[r2SCAN] orthorhombic Zr6Ni7Sn6 (0 3 1) (C222): work function = 4.16 eV
[the study of a defect (r2SCAN, against HSE06's band edges)] tetragonal LiZnAlSb2 (P-4m2), interstitial hydrogen atom: defect's formation energy in mid-gap, under the growth that favours it = 1.45 eV
[r2SCAN] trigonal In2Al4O9 (P-3c1), interstitial hydrogen atom: volume that one added H atom takes up = 8.2 Å³, change of the cell's net moment with one H atom added = 0.00 μB
[r2SCAN] triclinic Zn8(NH2)3(OH)2F11 (1 0 -1) (P1): surface energy = 0.31 J/m²
[r2SCAN] tetragonal Mg2PdTe2 (I-42d): volume = 23.6 Å³ per atom
[r2SCAN+rVV10] hexagonal Hf3CoCu5 (P-62m): magnetic moment = 0.00 μB per atom
[r2SCAN+rVV10] tetragonal Cu2InBS4 (1 0 1) (I-4): semilocal electron affinity = 3.92 eV, semilocal ionisation energy = 5.51 eV
[HSE06] Cs2LuYSi2S8 (C2): theoretical least direct gap = 3.59 eV